Simulation summary

With HSE06, we obtain for the point defect Fe_Hf in zircon-type HfSiO4 (charge 0, spin 3, about C1 symmetry, nucleus: O with 1 Si at 1.62 Å, 1 Hf at 2.10 Å and 1 Fe at 2.12 Å, 2.12 Å from the atom with the most spin, mean of 2 alike) (remark: the ground state is unsure) a principal ¹⁷O hyperfine value (smallest in size) of -4.64 MHz, a principal ¹⁷O hyperfine value (middle in size) of -5.71 MHz, a principal ¹⁷O hyperfine value (largest in size) of -14.1 MHz and a core-polarization part of the isotropic ¹⁷O hyperfine coupling of 2.26 MHz.